First-principles data

| formula | symmetry | theory | remark | highest optical phonon frequency at Γ [cm-1] |
|---|---|---|---|---|
| Sr2ThAg2S5 | C2/m | MACE-MPA-0 (machine-learned potential) | without LO-TO splitting | 272 |